First-principles data

formula; space group; system; theory; remark; result; experiment
aluminum antimonide; -; under biaxial strain of +0.75% in the (110) plane; TASK; -; computed Eg^dir 2.817 eV; unstrained AlSb (F-43m): smallest direct gap = 2.3 eV (300 K)
AlNbO6Pb2; Fm-3m, No. 225; -; PBEsol; -; "harmonic mean of the directional hole effective masses 0.422 m_e; shear modulus (VRH average) 95.00 GPa; VRH Young's modulus 243.3 GPa; c11 290.1 GPa; c12 132.2 GPa"; -
AsBa4Bi2SbZn2; Cm, No. 8; cell parameters taken from Sr4Zn2SbAsBi2; r2SCAN; -; "mean distance to the closest neighbouring atom 2.858 Å; mean first-shell distance at the Ba site 3.581 Å"; -
HgPb2SeTe2; P1, No. 1; -; HSE06; -; softest optical mode frequency at q = 0 (negative if unstable) 30.32 cm-1; -
MoV; Pm-3m, No. 221; -; HSEsol; -; bulk modulus B0 265 GPa; -
MoGeO2; R-3m; -3% uniaxial strain along [11-20]; HSE06; -; computed energy band gap 0.0 eV; -
Cu10InSn; C2/m, No. 12; -2.4% equibiaxial strain in (010), other strain components zero; HSE12s; doubtful; density of electronic states g(E) within roughly 0.4 eV on either side of the Fermi level 0.204 states/eV per atom; -
AlGa3P4; R3m, No. 160; -0.8% strain applied along the [0001] axis; HSEsol; -; computed energy band gap 2.1 eV; -
Li4Sb2Sr; R-3m, No. 166; shear strain of +1.5% between the [1-100] and [0001] directions; HSE06; without LO-TO splitting; highest optical phonon frequency at Γ 390 cm-1; -
Ca2RhPdZn; Cm; -; r2SCAN; -; "lattice constant a 7.077 Å; b lattice parameter 8.653 Å; unit-cell parameter c 4.138 Å; mass per unit volume 5.723 g/cm^3; mean distance to the closest neighbouring atom 2.716 Å; mean interatomic distance between palladium and its 10 nearest neighbouring atoms 2.906 Å"; -
SSeTe2V2; P3m1, No. 156; -; rVV10; -; "mass per unit volume 5.603 g/cm^3; mean distance to the closest neighbouring atom 2.547 Å; lattice constant a 3.539 Å; unit-cell parameter c 12.79 Å; ⟨dNN⟩ (V site, 6-fold coordination) 2.603 Å"; -
NaAgS; F-43m; -; PBEsol; without LO-TO splitting; highest optical phonon frequency at Γ 242 cm-1; -
CdInTi10; C2/m, No. 12; -2% strain applied along the [100] axis; optPBE-vdW; -; "density of electronic states g(E) within roughly 0.4 eV on either side of the Fermi level 1.394 states/eV per atom; total energy per atom referenced to zero strain 1.385 meV per atom; applied uniaxial stress (σ > 0 for tension) -0.978 GPa"; -
CaH2CdO2Cl2; P3m1; -; r2SCAN+D4; -; mean atomic volume 15 Å^3/atom; -
Nb2P3; P-6m2, No. 187; -; WC; -; density of electronic states g(E) within roughly 0.2 eV on either side of the Fermi level 0.720 states/eV per atom; -
Cu4InMn; F-43m, No. 216; -; HSE06; -; mean atomic volume 14 Å^3/atom; -
AgHf2Pd3; P4mm, No. 99; +1% strain applied along the [001] axis; PBEsol; -; mean atomic volume 17 Å^3/atom; -
AsGa4N3; P3m1, No. 156; -1.5% strain applied along the [1-100] axis; MVS; -; density of electronic states g(E) within roughly 0.2 eV on either side of the Fermi level 0.073 states/eV per atom; -
Al4NAs2Sb; I-4; -; vdW-DF3-opt2; -; mean atomic volume 20 Å^3/atom; -
Ca3Hf2ZrSb6; Cm; -; HSE06; -; computed energy band gap 0.0 eV; -
Mg6O5Se; P31m, No. 157; -; r2SCAN; -; E_f -2.6 eV per atom; -
Na3O4Re; I-42m, No. 121; -; LDA; -; electron effective mass 2.54 m_e; -
HgSe2Zn; Cm, No. 8; at a pressure of 2 GPa; PBEsol; without LO-TO splitting; highest optical phonon frequency at Γ 229 cm-1; -
CdSe3Te3Zn5; P3m1, No. 156; -; PBEsol; without LO-TO splitting; highest optical phonon frequency at Γ 230 cm-1; -
H2HfSe; R3m, No. 160; -; r2SCAN; -; computed Eg^dir 0.965 eV; -
BaCd2F8Sr; Cm, No. 8; -; SevenNet-l3i5 (machine-learned potential); doubtful: the cell and its end members may not have kept one structure; formation energy referenced to the Cmc21 phases of BaCdF4 and SrCdF4 4.155 meV per atom; -
CdF6RbSc; P312, No. 149; -; HSE06; without LO-TO splitting; highest optical phonon frequency at Γ 481 cm-1; -
AgZr; P-3m1, No. 164; -; PBEsol; -; "basal-plane resistivity due to electron-phonon scattering at 300 K 46.92 μΩ·cm; 300 K lattice-scattering resistivity along c 58.99 μΩ·cm; electron-phonon interaction constant lambda 1.038; mean free path of electrons at 300 K 3.365 nm"; -
RbGaPH; P3m1; -; PBEsol; -; "harmonic mean of the directional hole effective masses 0.580 m_e; shear modulus (VRH average) 25.66 GPa; VRH Young's modulus 63.15 GPa; c11 98.54 GPa; c12 26.13 GPa"; -
B8ScV3; P6/mmm, No. 191; -; PET-OMat-S (machine-learned potential); -; mean atomic volume 8 Å^3/atom; -
Co4HfSc; F-43m, No. 216; -; PET-OMat-S (machine-learned potential); -; E_f -0.4 eV per atom; -
MoPdNi2Ge2; P4mm; -1.5% uniaxial strain along [001]; PBEsol; -; softest optical mode frequency at q = 0 (negative if unstable) 100.3 cm-1; -